Simulation summary

formula & symmetry & case & method & remark & result \\
\hline
solid Y(C11H21Si2)3 (C11H21Si2 has SMILES C[Si](C)(C)c1cc[c-]([Si](C)(C)C)c1) & - & crystalline molecular solid, P21/c symmetry, primitive-cell Z = 4 & rev-vdW-DF2 & - & calculated density 1.174 g/cm³; lattice parameter (unique axis) 13.511 Å \\
BH₂OC(CH₃)(CHC(CH₃)(O))* → acac* + BH₂* on Rh(100) & - & acac: acetylacetonate & harmonic transition-state theory on RPBE//rev-vdW-DF2 & a lower, chelated state may have been missed; further bonds break past the saddle & decadic logarithm of the forward rate coefficient in s⁻¹ at 200 °C 5.1; decadic logarithm of the forward rate coefficient in s⁻¹ at 300 °C 6.5; decadic logarithm of the forward rate coefficient in s⁻¹ at 400 °C 7.5 \\
amorphous InGaZnO_x (In/Ga/Zn molar ratio 1/1/2) & - & O atom (bonded to 1 In, 1 Ga and 2 Zn; 2.98 Å from the defect) at an O vacancy holding one H (charge -1; as H on metal; the missing O was bonded to 2 In and 2 Zn; nearest metals Zn at 1.9 Å, In at 2.1 Å, Zn at 2.7 Å, In at 3.0 Å and Ga at 3.2 Å) & r²SCAN & not checked against measurements; a learned potential made the glass; metals trap two of the electrons, and in HSE06 such forms are almost never as stable as charge +1; without the cell's charged background, about 0.2 eV higher per unit of positive charge; with the core hole its sign may differ & initial-state chemical shift of the O 1s binding energy from its mean in the defect-free film 0.42 eV; change in the atom's initial-state O 1s binding energy on introducing the defect 0.12 eV \\
diffusion of the N vacancy along the Σ7 (321)[-111] symmetric tilt grain boundary in rock-salt TiN & - & - & r²SCAN & not checked against measurements & defect segregation energy with respect to bulk TiN (negative = bound) -0.39 eV \\
Ge(111), with one H on each top Ge atom, after adsorbing 0.8 HF per nm² & - & removal of one surface atom as GeF(g), 1.25 nm² cell & RPBE//r2SCAN+rVV10 & not checked against measurements; a rebuilt layer, which a real surface needn't reach; an upper bound & E_rem, lowest value among the sites found, any ligands sourced from the surface 3.65 eV \\
Ru₂Al₃ & I4/mmm & freestanding (101) thin film (t = 1.26 nm), 21 atomic planes thick, aluminum outermost on each side, initially 0.58 Å from the aluminum plane beneath, conduction along [11̄1̄] at 300 K & PBEsol + non-self-consistent spin-orbit coupling on rescaled r2SCAN geometries & not checked against measurements & ballistic conductance per unit width 4.97 G₀/nm; conductance per unit cross-section in the ballistic limit 0.306 ×10¹⁵ S/m²; ballistic conductance per area normalized to the bulk value 0.961; σ/σ_bulk in the constant relaxation time approximation with τ = τ_bulk 0.722 \\
excess Tl atom dissolved in fluorosilicate glass (SiOF) at 7% F & - & averaged over the lowest-energy site in each cell & r²SCAN & not checked against measurements; the glass is a bond-switching model & (+/0) CTL above the VBM 5.34 eV \\
bulk ZnTe (F-43m) in which 1.56% of the tellurium sites are occupied by iodine (impurity density 2.8×10²⁰ cm⁻³) & - & neutral dopants in a periodic supercell, lattice constants fixed at the undoped r2SCAN+rVV10 values, without SOC & TASK on r2SCAN geometries & not checked against measurements & Ω_cell × rms electron–dopant matrix element Mkk′ for k and k′ 0.90 Å⁻¹ apart at 0.42 eV from the band edge 100 eV Å³ \\
HfO2/SiO2 on Si(110) & - & Hf atom (bonded to 5 O at 2.00 to 2.18 Å and 1 H at 2.04 Å; bonded to the added H; 4.0 Å into the amorphous HfO2 from the SiO2/HfO2 interface nearest the channel's lower face) at interstitial H (charge -1; 3.7 Å into the amorphous HfO2 from the SiO2/HfO2 interface nearest the channel's lower face) in a stack & r2SCAN ΔSCF on HSE06 geometries & atoms' shifts narrowly missed their lab check; one small model of the interface; includes a wider rearrangement of the stack; without the defect, a final state kept from drawing electrons into an empty level; a final state kept from drawing electrons into an empty level; the frozen core made Hf's shifts 21% too large in test molecules & Hf 4f binding energy shift with respect to the same atom without the defect 0.11 eV \\
bare C54-TiSi2(001) & - & C atom (in C9H24N3Ti; bonded to 3 H and N; C-N 1.47 Å; one of 2 alike) of reacted Ti(NEtMe)4 (split into C9H24N3Ti (on Si and Ti) and C3H8N (on Ti)), coverage 0.64 per nm² & RPBE ΔSCF on r2SCAN+rVV10 geometries & its lab check passed, but had no case like this; the thin slab distorts; the surface is metastable, as it has a lower form; other products may be lower & C 1s BE (vs. EF, one-point calibration to experiment) 285.40 eV \\
hydroxylated m-HfO₂(1̄11) slab with 2.3 singly coordinated and 2.3 bridge-bonded OH groups per nm² of surface & - & C atom (bonded to O and Co; C-O 1.16 Å, C-Co 1.73 Å) of intact adsorbed Co(CO)3(NO), surface coverage 0.76 nm⁻² & r2SCAN ΔSCF on r2SCAN+rVV10 geometries & not checked against measurements; a bond of the surface opens; less sure, as electrons probably drifted into a level that the hole pulls down & binding-energy shift ΔEb of the C 1s photoemission peak, taking C attached to both O and Co in gas-phase Co(CO)₃(NO) as zero -1.82 eV; core-hole screening contribution to the C 1s binding-energy shift relative to C bonded to O and Co in gaseous Co(CO)₃(NO) -1.71 eV \\
amorphous indium gallium oxide with an atomic In:Ga ratio of 2:1 & - & In atom (bonded to 6 O; 3.51 Å from the defect) at an O vacancy holding one H (charge +1; as H on metal; the missing O was bonded to 4 In; nearest metals In at 2.0 Å, In at 2.2 Å, In at 2.3 Å, In at 2.6 Å and In at 3.6 Å) & LAK on r2SCAN geometries & such values missed their lab check, which had only other elements; a learned potential made the glass & ¹¹⁵In quadrupolar coupling constant C_Q -126 MHz \\
Al₇BN₈ & Cm & Ag_Al center, ordered compound, not a random alloy, Wyckoff site 4b, 4 × N at d_avg = 1.90 Å & HSE & less sure for a partly filled d or f shell; a charge may not be stable; the host's gap may be too narrow & (3+/2+) CTL above the VBM 0.18 eV; (3+/2+) CTL below the CBM 4.87 eV \\
pristine RuAl (110) facet & - & C atom (bonded to H, 2 C and Ru; one of 4 alike) of intact adsorbed (benzene)(1,3-cyclohexadiene)ruthenium, surface coverage 1.00 nm⁻² & r2SCAN+rVV10 & partly dissociated, with a bond stretched by over 18%; at best metastable, as a reacted form is lower & perpendicular height above the outermost heavy atom of the adsorbate-free substrate 2.7 Å \\
aqueous oxidation of the Si-P bond of Si(OH)3-PH2 (a cluster model of phosphorus-doped silicon) by HO2⁻ & - & 3 additional explicit water molecules, 1 M etchant, stepwise oxidation, alternative to the lowest pathway found & ωB97M-V/C-PCM//B3LYP-D4 & this method missed its lab check & free energy of activation ΔG_act (25 °C, max. rise from reactants or any prior minimum) 55.6 kJ mol⁻¹ \\
the gas-phase dissociative electron attachment e⁻ + Hf(iPr)Cl3 → HfCl3⁻ + iPr & - & - & CCSD(T)//ωB97X-D3(BJ) & not checked against measurements & 0 K thermochemical threshold energy 1.60 eV \\
Ga dangling bond with N_3 back-bonding and an added S, near the Si₃N₄/GaN interface on the polar faces & - & at a depth of 0.6 Å in GaN, measured from interface 1 between its Ga face (0001) and Si₃N₄ & TASK & one site in one model; one charge is only metastable; the glass itself may hold the carrier; a lower structure may be missing; the passivant also bonds to other atoms; its rebonding leaves an atom further out short of a bond; the same calculation in HSE06 missed its lab check & E(+3/+2) − EV, with EV of GaN -0.48 eV \\
clean (101̄0)-oriented GaN surface & - & reaction GeH4(g) → GeH3* + H* (dissociative adsorption; GeH3 goes to the N atom and H to the Ga atom) at two top atoms that face each other across a trough (bare Ga and bare N), A = 1.32 nm² per surface cell & transition-state theory on rev-vdW-DF2//r2SCAN+rVV10 & r2SCAN+rVV10 missed its lab check on barriers & log10 r (r in s⁻¹ per free site), from the gas phase at 1 Torr and 700 °C 2.9; log10 r (r in s⁻¹ per free site), from the gas phase at 1 Torr and 900 °C 2.9; log10 r (r in s⁻¹ per free site), from the gas phase at 1 Torr and 1100 °C 3.0; log₁₀ of the first-order rate constant for reaction from the adsorbed state, in s⁻¹, at 700 °C 10.4; log₁₀ of the first-order rate constant for reaction from the adsorbed state, in s⁻¹, at 900 °C 10.6; log₁₀ of the first-order rate constant for reaction from the adsorbed state, in s⁻¹, at 1100 °C 10.8 \\
Sb & R-3m & cleavage on the (0001) plane, A7 structure, cut between atomic planes 2.37 Å apart & r²SCAN & - & rigid-body separation energy E_sep at a crack opening of 1.05 Å 0.137 J/m²; rigid-body separation energy E_sep at a crack opening of 1.4 Å 0.180 J/m²; rigid-body separation energy E_sep at a crack opening of 1.9 Å 0.227 J/m²; rigid-body separation energy E_sep at a crack opening of 2.6 Å 0.268 J/m²; rigid-body separation energy E_sep at a crack opening of 3.6 Å 0.290 J/m²; energy per unit area to pull the two halves far apart without relaxation 0.298 J/m² \\
bulk AlSb (F-43m) in which 1.56% of the antimony sites are occupied by tellurium (impurity density 2.7×10²⁰ cm⁻³) & - & neutral dopants in a periodic supercell, lattice constants fixed at the undoped r2SCAN+rVV10 values, without SOC & LAK on r2SCAN geometries & not checked against measurements & valence-band shift ΔEv relative to the undoped crystal, aligned at the host cores -0.025 eV; retained spectral weight at the valence band maximum (VBM) 99 %; percentage contribution of tellurium to the valence band maximum (VBM) 0.5 %; shift of the conduction band minimum on doping, referenced to the host atomic cores -0.033 eV; CBM spectral weight 95 %; Te contribution to the conduction band minimum 3.1 % \\
InP & F-43m & recoiling P atom, bonded to 4 In, 144-atom cell at 0 K, kicked about 3° off [111], 68° from pointing at a bonded neighbour, on a line that passes 2.2 Å from the In atom 4.4 Å ahead, one trajectory after a recoil of 9.09 eV & r2SCAN molecular dynamics & - & potential energy relative to the perfect crystal at 4.31 fs 0.40 eV; potential energy relative to the perfect crystal at 5.84 fs 0.65 eV; potential energy relative to the perfect crystal at 8.96 fs 1.20 eV; potential energy relative to the perfect crystal at 12.2 fs 1.72 eV; potential energy relative to the perfect crystal at 17.26 fs 2.36 eV; potential energy relative to the perfect crystal at 26.29 fs 3.54 eV \\
uncovered, distorted (100) face of TaN in its cubic phase & - & N atom (bonded to 2 C and Hf, and to Ta of the surface; N-C 1.47 Å, N-Hf 2.12 Å, N-surface Ta 2.35 Å) of intact adsorbed Hf(NMe2)4, surface coverage 0.65 nm⁻² & r2SCAN ΔSCF on r2SCAN+rVV10 geometries & not checked against measurements; the thin slab distorts; the surface is metastable, as it has a lower form; the slab is probably too thin, so it may be 0.4 eV off & initial-state term of the nitrogen 1s core-level shift (CLS) after adding the adsorbate-free surface's work function, taking nitrogen bonded to 2 C and Hf in an isolated Hf[N(CH₃)₂]₄ molecule as zero 2.22 eV \\
the aqueous equilibrium [GeCl(H2O)2]⁺ + H2O ⇌ [GeCl(OH)(H2O)2] + H⁺ & - & - & PBE0-D3(BJ)/SMD//B3LYP-D4 with no outer waters and a literature proton hydration energy & the same calculation in ωB97M-V/SMD missed its lab check; the method's mean absolute error on like measurements is 4.1 log units & pKa value at 25 °C -1.8 \\
MoO₂(acetylacetonate)2 adsorbed on Mo(321) with an O precoverage of 7.8 nm⁻² & - & 1.67 nm² cell, acac: acetylacetonate & rev-vdW-DF2 & this method missed its lab check on clean surfaces; an adsorbed state may be short-lived; it binds differently on the clean surface & change in adsorption energy relative to the clean surface (positive = weaker binding) 3.62 eV \\
lone Nb adatom at a step of Pt(100) whose edge runs along a close-packed row & - & - & transition-state theory on RPBE with r2SCAN+rVV10's prefactor & the same calculation in r2SCAN+rVV10 missed its lab check on barriers; the adatom is metastable, as it's lower once it enters or rearranges the surface; the prefactor is assumed, and may be tenfold off; only a scale, as the barrier is under 3 kT & step-down rate per path via exchange with a step-edge atom at 400 °C 3.2e+11 s⁻¹ \\
oxygen outdiffusion at silicon-terminated tetragonal WSi₂(112) & - & 1.2 O atoms/nm², from the lowest-energy site at a depth of 2.15–4.3 Å to the lowest-energy site within 2.15 Å below the surface & rev-vdW-DF2 & not checked against measurements; not the effective barrier, as the route passes a lower minimum that would trap the atom & ETS − EIS without zero-point energy 0.32 eV \\
Al₂O₃/Si(001) interface & - & O atom (bonded to 2 Si at 1.72 to 1.75 Å and 1 Al at 1.99 Å; 5.5 Å from the defect's centre; 0.1 Å into the amorphous Al2O3 from the interface) at interstitial H (charge +1; 1.5 Å into the amorphous Al2O3 from the interface) in a stack & HSE06 ΔSCF & atoms' shifts narrowly missed their lab check; one small model of the interface & O 1s binding energy shift with respect to the same atom without the defect 0.34 eV \\
monoclinic ZrO₂ & - & F_O-N_O complex, charge +1, spin 1/2, on the O site with 3 Zr at a mean 2.09 Å and the O site with 3 Zr at a mean 2.09 Å, about C1 symmetry, nucleus: Zr with 5 O at 2.04 to 2.23 Å, 1 F at 2.20 Å and 1 N at 2.20 Å, 2.2 Å from the atom with the most spin & HSE & this charge is never the stable one; the isotropic part is numerically unsure by about 3 MHz; the isotropic part lacks core polarization & ⁹¹Zr isotropic hyperfine coupling constant 10.9 MHz \\
α-cristobalite SiO2(101) with 2.4 OSiMe3 and 2.4 OH per nm² & - & O atom (in CH2O; bonded to C, and to Si of the surface; accepting an H bond from O) of reacted HCHO (turned into C2H5O (with CH3 from the slab, on Si)), coverage 0.61 per nm² & r2SCAN+rVV10 & one of several forms of this termination; other products may be lower & O–C bond length 1.43 Å; bond length between adsorbate O and surface Si 1.66 Å; H···A distance as acceptor A in O–H···A 1.70 Å; perpendicular height above the outermost heavy atom of the adsorbate-free substrate -1.9 Å \\
initially clean AlN(101̄0) with 9.7 adsorbed HCl molecules per nm² & - & surface area of 0.93 nm² per cell & r2SCAN+rVV10 & a rebuilt layer, which a real surface needn't reach & pre-modification mean Bader charge of surface Al that becomes bonded to 1 added Cl 2.43 e; mean net atomic charge (Bader) after modification, surface Al with 1 added Cl neighbours 2.50 e; mean d(Al–N) of intact back bonds, pre-modification, surface Al receiving 1 added Cl 1.810 Å; mean bond distance from surface Al carrying 1 added Cl to its back-bonded N neighbors, intact bonds, after modification 1.884 Å \\
aqueous [As(H3SiO4)2(OH)] & - & trigonal pyramidal, singlet, ligand bound by 2 O, protonated at O ×6; ligand, in any protonation state: silicate & B3LYP-D4/C-PCM with 12 explicit outer waters & - & mean As–O_ligand bond distance 1.821 Å; average As–O distance to the hydroxo ligands 1.806 Å; number of H-bonds donated by the solute to the outer waters 5; nHB accepted from outer-shell waters 4 \\
interfacial Zn at coincident Cu(001)/TiN(001) & - & one solute per 0.83 nm² of interface, lattice-matched at 13:9 surface cells with a 33.7° twist, mismatch strain of 1.5% and 1.5% taken up by TiN & RPBE & not checked against measurements; an idealized interface, with no sites tried inside the TiN & lowest segregation energy, referenced to a substitutional site in bulk Cu (negative values favour segregation) -0.13 eV \\